Simulation summary

[DFT (r2SCAN)] Ag3BaP in I4/mmm: E_f = -0.36 eV/atom
[DFT (r2SCAN)] AuFeSr2S4 in Pmc2_1: E_f = -1.37 eV/atom
[DFT (r2SCAN)] Nb2AlN3 in R-3m: E_f = -1.36 eV/atom
[DFT (r2SCAN)] Zn3Fe3Ge4 in Im-3m: calculated density = 6.99 g/cm3, energy above the convex hull of competing phases = 280 meV/atom, atomisation energy per atom = 3.14 eV/atom, density of states at the Fermi level = 0.49 per eV per atom
[r2SCAN+rVV10] TiNiTe4 in P-3m1: calculated density = 6.82 g/cm3, energy above the convex hull of competing phases = 3 meV/atom, atomisation energy per atom = 3.84 eV/atom, density of states at the Fermi level = 0.49 per eV per atom
[hybrid DFT (HSE06)] BaGeSi in Pnma: computed VBM–CBM gap = 1.18 eV
[DFT (r2SCAN)] KTlBiF6 in P21/c: E_f = -2.51 eV/atom
[DFT (r2SCAN)] Mn4BaLi2N4 in I4/mmm: cell volume per atom = 12.2 Å³ per atom
[r2SCAN+rVV10] Fr5Sr3PtBi3 in Pmn21, (010) surface: surface energy γ = 0.25 J/m2
[r2SCAN+rVV10] AlSmSF4 in C2/m (remark: 4f moments left out): total magnetic moment per atom = 0.00 μB/atom
[DFT (PBEsol)] Mo2Nb2Ba3O12 in R-3m: calculated density = 6.39 g/cm3, energy above the convex hull of competing phases = 25 meV/atom, density of states at the Fermi level = 0.24 per eV per atom
[DFT (r2SCAN)] ScBe3P3 in P63/mmc: E_f = -0.70 eV/atom